DFT results

Sb2Te3 [R-3m], tetradymite structure, in tension along [10-10], other stresses relaxed by r2SCAN+rVV10 => Sb-Te bond length (most elongated bond of this type) under a tensile strain of 0% 3.005 Å, Sb-Te bond length (most elongated bond of this type) under a tensile strain of 1% 3.015 Å, Sb-Te bond length (most elongated bond of this type) under a tensile strain of 2.5% 3.032 Å, Sb-Te bond length (most elongated bond of this type) under a tensile strain of 5% 3.061 Å